Simulation summary

formula  space group  system  method  remark  result
γ-LiAlO2(001) surface  -  6.3 Å film  HSE06@PBE  -  calculated energy band gap 5.47 eV
Hf8Zr4AlGa3  No. 42  -  DFT (LDA)  -  DOS near EF (about ±0.4 eV) 0.907 states/eV per atom
L12 PtAu3  Pm-3m  (111) surface, 4.7 Å film  SevenNet-l3i5 (machine-learned potential)  -  surface energy 0.94 J/m²
TaVC  No. 156  -  MACE-MPA-0 (machine-learned potential)  -  lowest zone-center optical phonon frequency (negative if imaginary) 160.2 cm^-1
Zr3C2  No. 167  Hf substitutional on Zr, 16.7% Hf  DFT (PBEsol)  -  DOS near EF (about ±0.4 eV) 0.586 states/eV per atom
Ta3NbC4  No. 47  neutral missing C atom (site 1 of 3), 32-atom cell  DFT (PBEsol)  -  average outward relaxation of the first-neighbor shell around the defect 0.062 angstrom; largest displacement of a host atom 0.070 angstrom
SnSe2O6  No. 14  -  DFT (PBEsol)  -  mean bond length at the Sn site for 6-fold coordination 2.064 angstrom
TiSiN2O  No. 9  -  hybrid DFT (HSE06)  -  calculated minimum direct band gap 3.817 eV
MgPdO2  No. 166  -  SevenNet-0 (machine-learned potential)  -  average volume per atom 10.9 Å³ per atom
ZrTiCoSi2  No. 119  Mn substitutional on Zr, 1 in 5  DFT (PBEsol)  -  DOS near EF (about ±0.4 eV) 0.803 states/eV per atom; degree of spin polarisation around EF 11.86 %; net magnetic moment of the simulation cell (spin only) 8.084 μ_B; maximum spin magnetic moment on a single atom 3.767 μ_B
NaSbO2(110) surface  No. 15  9.2 Å film  SCAN  -  calculated energy band gap 2.16 eV
NiFe(001) surface  No. 12  4.3 Å film  DFT (r2SCAN)  -  DOS near EF (about ±0.2 eV) 0.808 states/eV per atom; degree of spin polarisation around EF -58.93 %; maximum spin magnetic moment on a single atom 3.094 μ_B
SnGe3S2Te2  No. 6  -  SevenNet-l3i5 (machine-learned potential)  -  bulk modulus 21 GPa
Y2ScAlN4  No. 8  -  DFT (PBE)  -  average electron effective mass 0.38 mₑ
Ca3NAs  Pnma  (001) surface, 13.3 Å film  DFT (PBE)  -  conduction band minimum below the vacuum level 0.33 eV
Mg2CdZnO4(11-20) surface  No. 160  7.8 Å film  PBE+D3(BJ)  -  conduction band minimum below the vacuum level 4.33 eV
Co  Fm-3m  Pt substituting for Co, 1 in 27  DFT (LDA)  -  DOS near EF (about ±0.4 eV) 1.292 states/eV per atom; degree of spin polarisation around EF -40.87 %; net magnetic moment of the simulation cell (spin only) 40.81 μ_B; maximum spin magnetic moment on a single atom 1.615 μ_B
Be2TeSe  No. 8  -  HSE06@PBE  -  calculated energy band gap 2.74 eV
ScInN2  P4/mmm  (110) surface, 6.8 Å film  DFT (PBEsol)  -  mean nearest-neighbour (NN) spacing 2.223 angstrom; film thickness t from the outermost nuclear positions 4.614 angstrom; separation of the closest pair of atoms 2.168 angstrom
anatase-type SnO2  No. 141  neutral interstitial Li, 30-atom cell, O-rich  DFT (PBE)  doubtful  E_form -2.06 eV
beta-KBiS2  -  -  DFT (PBEsol)  doubtful: it relaxed to a cell whose proportions differ from the given one's by over 8%  maximum zone-centre phonon frequency ω_max of the modelled cell 250.5 cm^-1
Al4As3Bi  No. 115  -  DFT (PBE)  -  average volume per atom 25.7 Å³ per atom
GeS  -  sheet  DFT (PBEsol)  -  ionization potential 5.09 eV
β-Li3N  -  neutral interstitial H, 24-atom cell  SCAN  doubtful  net magnetic moment of the simulation cell (spin only) 0.951 μ_B